Simulation summary

| Formula | Symmetry | Case | Method | Remark | Result |
|---|---|---|---|---|---|
| PtZnBa3O6 | R-3c, rhombohedral | electrons | HSE06+SOC | The electrons are so heavy that they may hop rather than move in bands, which the calculation assumes | Seebeck coefficient (1e+18 cm⁻³ doping, 300 K) -748 μV K⁻¹; Seebeck coefficient (1e+19 cm⁻³ doping, 300 K) -550 μV K⁻¹; Seebeck coefficient (1e+20 cm⁻³ doping, 300 K) -354 μV K⁻¹; Seebeck coefficient (1e+21 cm⁻³ doping, 300 K) -171 μV K⁻¹ |
| TlMgSm | P-62m, hexagonal | - | r²SCAN+SOC | The undoped crystal's own electrons and holes change the coefficient by 10 μV/K or more up to 10²⁰ per cm³ at 300 K, up to 10²⁰ at 600 K and up to 10²¹ at 900 K, and the second set's often at heavier doping and lower temperature too. Those values, of which some even have their sign reversed, hang on the overlap, and on giving electrons and holes the same relaxation time. r2SCAN can close a real gap. In the DFT code and without spin-orbit coupling, HSE06 gives these bands no gap | intrinsic electron or hole concentration at room temperature 1.2e+20 cm^-3; intrinsic electron or hole concentration at 600 K 1.9e+20 cm^-3; intrinsic electron or hole concentration at 900 K 3.2e+20 cm^-3 |
| TiP2S6 | R3, rhombohedral | - | r²SCAN+rVV10 and r²SCAN | - | 15 component of the elastic stiffness tensor in Voigt notation 2.4 GPa |
| Cd2OSe | I-42d, tetragonal | - | r2SCAN | - | ΔHf -0.9 eV/atom |